Computed values

According to r²SCAN, TaPt2 (space group I4/mmm) has a lattice constant a of 3.390 angstrom, a lattice constant c of 8.436 angstrom, a density ρ of 19.57 g/cm^3, a mean NN distance of 2.739 angstrom and a mean Ta–neighbor distance (10 nearest neighbors) of 2.777 angstrom.
According to PBEsol, I substituting for Se (site 1 of 2) in Pb8S5Se3 (space group P-1) (1 in 6) has a lattice constant a of 4.240 angstrom, a unit-cell parameter b of 9.494 angstrom, a lattice constant c of 11.25 angstrom, an average distance from the dopant site to its 6 nearest neighbors of 3.255 angstrom and a volume change per atom of 1.572 %.
At the r²SCAN level, trigonal FeCo₈Ni₃ (space group P3̄1m) shows a lattice constant a of 4.292 angstrom, a lattice constant c of 8.094 angstrom, a density ρ of 9.046 g/cm^3, a mean NN distance of 2.474 angstrom and a closest atom–atom distance of 2.472 angstrom.
According to r²SCAN, C substituting for N (site 2 of 4) in HfZr7N8 (space group P-6m2) (4.17% C) has a lattice constant a of 3.185 angstrom, a lattice constant c of 21.93 angstrom, an average distance from the dopant site to its 6 nearest neighbors of 2.291 angstrom and a volume change per atom of 0.336 %.
According to r²SCAN, RaSr3S4 (space group Cmmm) has a lattice constant a of 8.783 angstrom, a unit-cell parameter b of 12.40 angstrom and a lattice constant c of 4.375 angstrom.
According to r²SCAN, hexagonal CuF₃ (space group P6₃22) has a lattice constant a of 4.692 angstrom and a lattice constant c of 4.453 angstrom.
At the r²SCAN level, tetragonal La₂FeIn₈ (space group P4/mmm) (remark: not the ground state) shows a lattice constant a of 4.740 angstrom and a lattice constant c of 12.43 angstrom.
At the r²SCAN level, orthorhombic MgTa₂S₄ (space group Pnnm) shows a lattice constant a of 5.766 angstrom, a unit-cell parameter b of 12.91 angstrom, a lattice constant c of 3.363 angstrom, a density ρ of 6.826 g/cm^3, a mean NN distance of 2.478 angstrom and a mean S–neighbor distance (4 nearest neighbors) of 2.503 angstrom.